Calculated properties

La-Pt-Au-Zn compound LaPtAuZn2 (P4/nmm) | PET-OMAD-S (machine-learned potential) (remark: doubtful: it relaxed to a cell whose proportions differ from the given one's by over 8%) | volume per atom 19 Å³ per atom
Cr-Ir-Co-Ni compound Cr2Ir2CoNi (P-1), 2 + 2 superlattice | DFT-PBEsol | volume per atom 12 Å³ per atom